Simulation summary

Si0.5Ge0.5(100)-(2×1), with one H on each dimer atom, etch step (*Si)GeH3 → *SiH + GeH2(g) (GeH2 leaving; once the site has reacted with 2 H2), at the Ge that starts bonded to H at 1.53, H at 1.53, H at 1.54 and Si at 2.40 Å, whose 1.53 Å bond breaks, whose 2.40 Å bond breaks, 1.22 nm² cell
functional: r²SCAN+rVV10
remark: this method missed its lab check on desorption; may include the relief of strain in an etched pit; one random arrangement of the alloy
reaction energy for infinitely separated products: 2.00 eV

fluorinated ($\bar{1}$11) surface of monoclinic HfO$_{2}$ with 18.3 F atoms per nm², ligand transfer F* + CH3COOH → CH3COO* + HF, which hands CH3COO to a top Hf atom (originally bonded to 5 F and 3 O), 1.31 nm² cell
functional: HSE06-D3(BJ)//r²SCAN+rVV10
remark: not checked against measurements; other bonds change too; the starting site has a lower form; the surface is metastable, as it has a lower form
energy of the adsorbed products relative to the separated reactants, before desorption: -0.54 eV

amorphous-phase Hf$_{2}$Si$_{2}$O$_{5}$N$_{2}$, reaction Si-N + H2 → Si-H + H-N of one molecule with one Si-N bond, at one 1.68 Å bond picked as typical, with the attacked Si bonded to 2 O and 2 N, and the leaving N to 2 Si and 1 Hf at angles of 126° and 134° to the bond
functional: rev-vdW-DF2 on r²SCAN+rVV10 geometries
remark: the same calculation in r2SCAN+rVV10 missed its lab check on reaction energies; a learned potential made the glass; the search is unsure in glasses with a metal; the attacked bond doesn't fully break
E(product) − E(empty glass) − E(free molecule): 1.25 eV

PbF$_{2}$ (β polymorph), (111) surface, ligand transfer F* + SiCl2(CH3)2 → Cl* + SiFCl(CH3)2, which hands Cl to a top Pb atom (originally bonded to 7 F), 1.35 nm² cell
functional: r²SCAN+rVV10
remark: not checked against measurements; may include a rearrangement of the surface
energy of reaction between the separated reactants and the separated products: -0.95 eV

hfac* + O* → CF$_{3}$C(O)CC(CF$_{3}$)O* + OH* over the (100) facet of Ir, hfac: hexafluoroacetylacetonate
functional: r²SCAN+rVV10//rev-vdW-DF2
remark: not checked against measurements
ΔE of reaction with adsorbates at infinite separation: -0.38 eV

reaction NiCpN* → NiN* + (Cp)* on Al-terminated NiAl(100)
functional: r²SCAN+rVV10//rev-vdW-DF2
remark: this method puts whole depositions too far uphill
ΔE of reaction with adsorbates at infinite separation: -0.24 eV

CH$_{2}$C* → CH$_{2}$* + C* on the Si-terminated (210) facet of HfSi in the b < c < a axis setting
functional: optB88-vdW//rev-vdW-DF2
remark: not checked against measurements; the surface itself rearranges
ΔE of reaction with adsorbates at infinite separation: 0.53 eV

Si$_{3}$H$_{8}$(ads) → SiH$_{3}$SiH$_{2}$SiH$_{2}$(ads) + H(ads) on Me-amd-precovered (3.2 nm⁻²) Co/Si-terminated CoSi(100), 1.56 nm² cell, Me-amd: N,N'-dimethylacetamidinate
functional: rev-vdW-DF2
remark: not checked against measurements; it may split as it lands; the layer rearranges into a lower form than its reference; the layer has a lower arrangement that the search missed
ΔE of reaction with adsorbates at infinite separation: -0.34 eV

elementary step SiH$_{4}$* → SiH$_{3}$* + H* on CoSi$_{2}$(111) (Si termination) with N,N'-diisopropylacetamidinate pre-adsorbed at 1.3 per nm², 1.49 nm² cell, iPr-amd: N,N'-diisopropylacetamidinate
functional: rev-vdW-DF2
remark: not checked against measurements
ΔE of reaction with adsorbates at infinite separation: -0.83 eV

reaction Al(dmap)(CH3)* → Al(CH3)* + dmap* on Al/Cu-terminated η2-CuAl(001) (axes b < c < a), dmap: 1-dimethylamino-2-propoxide
functional: r²SCAN+rVV10//rev-vdW-DF2
remark: this method puts whole depositions too far uphill
ΔE of reaction with adsorbates at infinite separation: 0.59 eV

reaction Ni(acac)* + H* → Ni* + Hacac* on Al-terminated Ni2Al3(10-11), Hacac: acetylacetone (enol), acac: acetylacetonate
functional: rev-vdW-DF2
remark: this method puts whole depositions too far uphill
ΔE of reaction with adsorbates at infinite separation: 0.77 eV

(100) silicon with a 2×1 dimer reconstruction and every dimer atom singly H-terminated, etch step H2O2(g) → H2O (near the surface, with no covalent bond to it) + O (on the site's neighbour Si and a further Si), with the surface's Si-Si parted (the first reaction of H2O2 near the Si-Si back bond of (*Si)2(*SiH)SiH; biaxially strained by -2%), 1.14 nm² cell
functional: r²SCAN+rVV10
remark: not checked against measurements; a structure isn't fully relaxed
product energy minus the sum of the isolated reactant energies: -2.39 eV

the reaction SiCH3* → CH3* + Si* on Pt(111)
functional: r²SCAN+rVV10//rev-vdW-DF2
remark: not checked against measurements
ΔE of reaction with adsorbates at infinite separation: 0.75 eV

elementary step CH$_{3}$OH* → CH$_{3}$* + OH* over Mo(110) in the presence of 12.5 preadsorbed CO species per nm², 1.12 nm² cell
functional: rev-vdW-DF2
remark: not checked against measurements
ΔE of reaction with adsorbates at infinite separation: -0.71 eV

MgCl2(10-14), ligand transfer Cl* + Hacnac → acnac* + HCl (acnac = 4-iminopent-2-en-2-olate), which hands acnac to a top Mg atom (originally bonded to 5 Cl), 1.56 nm² cell
functional: rev-vdW-DF2//r²SCAN+rVV10
remark: not checked against measurements; the product has a lower form
energy of reaction between the separated reactants and the separated products: 0.58 eV
desorption energy (E$_{des}$) of the gas-phase product: 0.40 eV

the reaction Si3H8* → SiH3SiH2* + SiH3* on Ni-terminated δ-Ni2Si(100) (axes b < a < c) precovered with 13.4 Si per nm², 1.05 nm² cell
functional: rev-vdW-DF2
remark: not checked against measurements; the surface itself rearranges
ΔE of reaction with adsorbates at infinite separation: -1.51 eV

CH$_{3}$CCCCH$_{2}$* → CH$_{3}$CC* + CH$_{2}$C* on AlCl-precovered (4.9 nm⁻²) Al/Rh-terminated RhAl(110), 1.01 nm² cell
functional: optB88-vdW//rev-vdW-DF2
remark: not checked against measurements; an adsorbed state may be short-lived
ΔE of reaction with adsorbates at infinite separation: 0.01 eV

Co(0001) surface, no adsorbates or surface termination groups, reaction Co(C5H5)(CO)* → Co(C5H5)* + CO* (further dissociation; following CoCp(CO)2 → Co(C5H5)(CO)* + CO*; the grafted Co is bonded to four Co of the surface), 0.84 nm² cell
functional: r²SCAN+rVV10
remark: not checked against measurements
energy of reaction: 0.02 eV
ΔE to the best-site product found: -0.04 eV

hydroxylated MgO(111), with 13.1 bridging OH per nm², reaction O-H* + Si2Cl6 → O-Si(SiCl3)Cl2* + HCl (first ligand exchange; SiCl3 = trichlorosilyl), 0.91 nm² cell
functional: r²SCAN+rVV10
remark: not checked against measurements
net energy change from isolated reactants to isolated products: -1.20 eV
energy of reaction with all products still adsorbed, relative to the isolated reactants: -1.47 eV
desorption energy E$_{des}$ of the gaseous product: 0.27 eV

SiHCl$_{2}$* → SiCl$_{2}$* + H* on Rh(100)
functional: r²SCAN+rVV10//rev-vdW-DF2
remark: not checked against measurements
ΔE of reaction with adsorbates at infinite separation: -0.81 eV

reaction Al(CH$_{3}$)$_{3}$* → Al(CH$_{3}$)$_{2}$* + CH$_{3}$* on Al-terminated θ-CuAl$_{2}$(001) precovered with 2.2 dmap per nm², 1.83 nm² cell, dmap: 1-dimethylamino-2-propoxide
functional: r²SCAN+rVV10//rev-vdW-DF2
remark: this method puts whole depositions too far uphill; the surface itself rearranges
ΔE of reaction with adsorbates at infinite separation: 0.36 eV

the reaction TiCp2* → Ti(cyclo[CCHCHCHCH])(Cp)* + H* on Si/Ti-terminated Ti5Si3(0001)
functional: optB88-vdW//rev-vdW-DF2
remark: this method puts whole depositions too far uphill; the program warned about an electronic state; an adsorbate's ring lies on the surface, and has nearly left its metal
ΔE of reaction with adsorbates at infinite separation: -1.13 eV

OH-terminated β-Ga$_{2}$O$_{3}$(010) with 5.8 terminal OH/nm² plus 5.8 bridging OH/nm², reaction O-H* + Ta(NMe2)5 → O-Ta(NMe2)4* + HNMe2 (first ligand exchange), 1.37 nm² cell
functional: r²SCAN+rVV10
remark: not checked against measurements; other bonds change too
E(separated products) − E(separated reactants): -0.86 eV
E(adsorbed products) − E(separated reactants), before desorption: -1.39 eV
E$_{des}$ of the gaseous product: 0.53 eV

decomposition of adsorbed SiHI$_{3}$ to adsorbed SiI$_{3}$ and adsorbed H on the silicon-terminated (10$\bar{1}$1) face of hexagonal MoSi$_{2}$
functional: r²SCAN+rVV10//rev-vdW-DF2
remark: not checked against measurements; the surface itself rearranges; an adsorbate has partly split
ΔE of reaction with adsorbates at infinite separation: -1.45 eV

β-Si$_{3}$N$_{4}$(0001) with 6.0 × 10¹⁴ NH$_{2}$/cm² and 6.0 × 10¹⁴ NH/cm², etch step (*N)2(*NH)Si(OH) + HCl(g) → (*N)2(*NH)SiCl + H2O(g) (HCl replacing OH), 1.50 nm² cell
functional: HSE06-D3(BJ)//r²SCAN+rVV10 with a ωB97M-V cluster correction
remark: not checked against measurements
net energy change from isolated reactants to isolated products: 0.27 eV
reaction energy ΔE$_{r}$ (free reactants to adsorbed products, desorption excluded): -0.15 eV
desorption energy of the gas-phase product: 0.43 eV

HCHO(ads) → CH$_{2}$(ads) + O(ads) on Ru(0001) at a CH$_{3}$ precoverage of 5.9 nm⁻², 1.02 nm² cell
functional: rev-vdW-DF2
remark: not checked against measurements
ΔE of reaction with adsorbates at infinite separation: -0.92 eV

Ge(100)-(2×1) surface with every surface dimer terminated by one H per atom, etch step (*Ge)2(*GeH)GeF + F(g) → (*Ge)2GeF2 + *GeH• (F• breaking the Ge-Ge dimer bond), 1.28 nm² cell
functional: r²SCAN+rVV10
remark: not checked against measurements
reaction energy with the separated reactants as the zero of energy: -3.40 eV

elementary reaction ZrBr4(ads) + AlCl2(ads) → AlBrCl2(ads) + ZrBr3(ads) on the Al-terminated (110) surface of ZrAl3 (D0_23)
functional: rev-vdW-DF2
remark: this method puts whole depositions too far uphill
ΔE of reaction with adsorbates at infinite separation: 0.40 eV

chlorine transfer from SiBrCl* to the Sc/Si-terminated ScSi(010) surface (c < a < b axis convention) to give SiBr* and Cl*
functional: rev-vdW-DF2
remark: not checked against measurements; an adsorbate has partly split
ΔE of reaction with adsorbates at infinite separation: -1.26 eV

CH$_{3}$CH(CH$_{3}$)NH* → CH$_{3}$CH(CH$_{3}$)N* + H* on the Ni/Si-terminated NiSi(010) surface (lattice parameters b < a < c)
functional: RPBE//rev-vdW-DF2
remark: not checked against measurements
ΔE of reaction with adsorbates at infinite separation: -0.14 eV

elementary step Al(N(CH$_{3}$)$_{2}$)(Cp)* → Al(Cp)* + N(CH$_{3}$)$_{2}$* on the Al/Ru termination of RuAl(110)
functional: optB88-vdW//rev-vdW-DF2
remark: this method puts whole depositions too far uphill; an adsorbate's ring lies on the surface, and has nearly left its metal
ΔE of reaction with adsorbates at infinite separation: 0.65 eV

AlN(10-10), with one OH on each top Al and one H on each top N, etch step *NH + HBr(g) → Br (held as an anion, near the surface but with no covalent bond to it) + *NH-H (HBr splitting its H-Br bond), 0.93 nm² cell
functional: HSE06-D3(BJ)//r²SCAN+rVV10
remark: not checked against measurements; other bonds change too; the surface is metastable, as it has a lower form
product energy minus the sum of the isolated reactant energies: -1.01 eV